{"formula": "4H-carborundum", "sg": "No. 186", "xc": "r²SCAN with spin–orbit coupling", "valence-band spin-splitting energy [meV]": 0.00, "conduction-band spin splitting [meV]": 0.00}
{"formula": "rubidium chloride", "sg": "No. 221", "xc": "r²SCAN with spin–orbit coupling", "valence-band spin-splitting energy [meV]": 0.00, "k-linear spin-splitting coefficient of the valence band [eV Å]": 0.00, "conduction-band spin splitting [meV]": 0.00, "conduction-band spin-splitting coefficient α [eV Å]": 0.00}
{"formula": "Cl2 K1 O4 Sb3", "sg": "No. 38", "xc": "r²SCAN with spin–orbit coupling", "valence-band spin-splitting energy [meV]": 11, "conduction-band spin splitting [meV]": 26, "conduction-band spin-splitting coefficient α [eV Å]": 0.53}
{"formula": "F5 Ga1 Sr1", "sg": "No. 19", "xc": "r²SCAN with spin–orbit coupling", "valence-band spin-splitting energy [meV]": 1, "conduction-band spin splitting [meV]": 0.00}
{"formula": "As1 Ce1 N1 Sn1", "sg": "No. 166", "xc": "r²SCAN with spin–orbit coupling", "valence-band spin-splitting energy [meV]": 0.00, "k-linear spin-splitting coefficient of the valence band [eV Å]": 0.00, "conduction-band spin splitting [meV]": 0.00, "conduction-band spin-splitting coefficient α [eV Å]": 0.00}
{"formula": "Hf1 Rb1 S3 Tl1", "sg": "No. 11", "xc": "r²SCAN with spin–orbit coupling", "valence-band spin-splitting energy [meV]": 0.00, "k-linear spin-splitting coefficient of the valence band [eV Å]": 0.00, "conduction-band spin splitting [meV]": 0.00, "conduction-band spin-splitting coefficient α [eV Å]": 0.00}
{"formula": "Ca6AuN3Br2", "sg": "P-3m1", "xc": "r²SCAN with spin–orbit coupling", "valence-band spin-splitting energy [meV]": 0.00, "k-linear spin-splitting coefficient of the valence band [eV Å]": 0.00, "conduction-band spin splitting [meV]": 0.00, "conduction-band spin-splitting coefficient α [eV Å]": 0.00}
{"formula": "Bi1 In1 Na2 S4", "sg": "No. 10", "xc": "r²SCAN with spin–orbit coupling", "valence-band spin-splitting energy [meV]": 0.00, "k-linear spin-splitting coefficient of the valence band [eV Å]": 0.00, "conduction-band spin splitting [meV]": 0.00, "conduction-band spin-splitting coefficient α [eV Å]": 0.00}